Q: What does r²SCAN on r²SCAN+rVV10 geometries give for a V atom (in C6H16O4V; bonded to 4 O, and to O of the surface) of the adsorbed product of the step O-VO(OiPr)2* + H2O → O-V(OH)2(OiPr)2* (earlier: VO(OiPr)3 binds at O-H and loses OiPr as iPrOH) on (101) surface of α-cristobalite SiO<sub>2</sub> with a single-silanol density of 4.9 nm⁻² (θ = 0.61 nm⁻²) (remark: the product may have lower forms; less sure, as electrons probably drifted into a level that the hole pulls down)?
A: The atoms-in-molecules (AIM) charge on V with the core vacancy present and its charge counted is 1.96 e and the adsorbate Bader electron gain in the core-hole state (overstates charge transfer) is 0.35.

Task: estimate the r2SCAN result for interstitial vanadium diffusion in Ti<sub>3</sub>SiC<sub>2</sub> (P6<sub>3</sub>/mmc).
Answer: Bader charge on V in the most stable configuration 0.21 e, magnetic moment of the vanadium atom in the minimum-energy configuration 1.29 Bohr magnetons, defect relaxation volume in the ground state 12.5 Å^3, shortest V–Si interatomic distance in the most stable configuration 2.31 angstrom and shortest V–Ti interatomic distance in the most stable configuration 2.50 angstrom